Computed values

r2SCAN run on Zn3Cd2In2S8 (zinc cadmium indium sulfide) (F222), -2.4% equibiaxial strain in (001) finished: strain energy = 6.045 meV atom⁻¹, avg. in-plane stress (+ = tension) = -1.795 GPa